According to DFT-r2SCAN, Y3Ir7Si4 [C2/m] has a ρ of 12.61 g cm⁻³, an E_compound − E_competing phases of 67 meV atom⁻¹, an E_coh per atom of 6.81 eV/atom and a N(EF) of 0.33 per eV per atom.

At the DFT-r2SCAN level, Mg2BeB5 [R-3m, rhombohedral] shows a volume per atom of 8.9 A^3/atom.